crystal  system  functional  remark  energy gained by binding F, relative to interstitial F 4.7 Å into a-Si₃N₄, for E_F at the GaN valence-band edge [eV]  F passivation (binding) energy vs. interstitial F at 4.7 Å depth in amorphous Si₃N₄, E_F − E_V = E_g/2 in GaN, positive if bound [eV]  F binding energy (positive if bound) relative to interstitial F 4.7 Å into amorphous Si₃N₄, Fermi level at the CBM of GaN [eV]
interfacial N dangling bond backed by two Si and one Ga, with F added, in Si₃N₄ on the polar faces of GaN  1.3 Å into the amorphous Si3N4 from interface 1, the Ga face, (0001), of GaN against Si3N4  DFT (r2SCAN)  one site in one model; the site was built around H, so may be tight; a lower structure may be missing; the passivant doesn't stay bonded at the defect; the defect moves or rebonds away from this site; not checked against measurements  -0.24  -0.28  -0.28